First-principles data

Al5Ga3N4P4 (P1)
functional: optB88-vdW
remark: doubtful: it includes the strain energy of another functional's geometry
ΔH_mix relative to Ga2NP (Cm) and Al2NP (Cm): 38.57 meV per atom